DFT results

crystal; symmetry; system; theory; remark; ΔEf [eV]
CaRh2Al2; P4/nmm; neutral Al vacancy (5-fold site), 30-atom cell, from the pure elements; SevenNet-0 (machine-learned potential); -; 2.62
ScPtAu; I4mm; neutral Au vacancy, 27-atom cell, from the pure elements; PBEsol; -; 1.43
RbScF2Cl2; P4/mmm; neutral Cl vacancy, 24-atom cell, from the pure elements; PBEsol; -; 4.34
Sb2SnSe5; P1; neutral Se antisite on the Sb site (site 1 of 2), 32-atom cell, from the pure elements; rVV10; doubtful; 1.03
MgCr2Te4; Fd-3m; neutral Mg-on-Cr antisite, 28-atom cell, from the pure elements; r2SCAN+rVV10; doubtful: it includes the strain energy of another functional's geometry; -0.32
Cs5Nb2S4Br9; Immm; neutral Nb antisite on the Br site (site 1 of 3), 40-atom cell, from the pure elements; MACE-MPA-0 (machine-learned potential); -; 8.55
TaPt2S3Se3; P3m1; neutral vacancy on the Pt sublattice (site 2 of 2), 36-atom cell, from the pure elements; r2SCAN; doubtful: it includes the strain energy of another functional's geometry; 3.58
Nb5Ru3; P4/mmm; neutral vacancy on the Ru sublattice (site 2 of 2), 32-atom cell, Ru-rich; r2SCAN; -; 1.66
Zr3TaC2N2; R-3m; neutral vacancy on the C sublattice, 32-atom cell, from the pure elements; LDA; doubtful: it includes the strain energy of another functional's geometry; 1.37
CrZnSF5; P1; neutral Cr-on-Zn antisite (3-fold site), 32-atom cell, from the pure elements; LDA; doubtful: it includes the strain energy of another functional's geometry; 0.21
Hf2TiMo3N6; P1; neutral vacancy on the N sublattice (site 1 of 2), 36-atom cell, from the pure elements; r2SCAN; -; 3.33
Ba2Ag4Zn3Ga; P-4m2; neutral vacancy on the Ag sublattice (site 1 of 3), 30-atom cell, from the pure elements; r2SCAN; -; 0.58